Crystal, Space group, Method, Result
monoclinic MnFe2Zn6, C2/m, DFT-r2SCAN, elastic constant C44 78.7 GPa; elastic constant C55 60.8 GPa; elastic constant C66 15.4 GPa; elastic constant C15 -3.4 GPa; elastic constant C25 -24.8 GPa; elastic constant C35 32.4 GPa
monoclinic Fr2(NH3)H2, Cm, DFT-r2SCAN, theoretical direct band gap 3.07 eV; theoretical band gap including spin-orbit coupling 2.99 eV; theoretical lowest direct bandgap including spin-orbit interaction 3.05 eV
orthorhombic Ca4Ag3Al, Pmm2, DFT-r2SCAN, resistivity–mean free path product along the worst axis 26.3 ×10⁻¹⁶ Ω m²
monoclinic Sr2PtSn2, C2/m, DFT-r2SCAN, interband ε_2 averaged over 800–2500 nm 17
monoclinic Li3HoEr2Se6, C2/m, DFT-r2SCAN, energy offset between the first and second valence bands 0.00 eV
TbCuSi, P63/mmc, DFT-r2SCAN, "ħω_p (intraband, unscreened) 2.89 eV; smallest principal value of unscreened ħω_p 2.00 eV; lowest plasmon energy 15.16 eV; plasmonic FOM (−Re ε/Im ε) at 633 nm 0.57; solar absorptance of an opaque sample 46 %; luminous transmittance T_lum for a 10 nm thin film 45 %"
anti-Ruddlesden-Popper Ba4Sb2O, -, DFT-HSE06, theoretical bandgap energy 1.2 eV
orthorhombic Ag5Au6Ga, Cmmm, DFT-r2SCAN, per-atom electron population of the occupied Ag(4d) states 9.9; DOS-weighted average of E − E_F over occupied Ag 4d states -4.70 eV; per-atom electron population of the occupied Au(5d) states 9.7; DOS-weighted average of E − E_F over occupied Au 5d states -4.48 eV; per-atom electron population of the occupied Ga(4s) states 1.5; DOS-weighted average of E − E_F over occupied Ga 4s states -6.36 eV